## Ag2Bi2SeS3 [R-3m]
PBEsol results
remark: doubtful: the gap is so narrow that the bands may be inverted
me*: 0.23 mₑ

## zinc-blende CdO, V(Cd)[0], supercell of 32 atoms, under oxygen-rich conditions
PBE results
remark: doubtful
ΔEf: 2.86 eV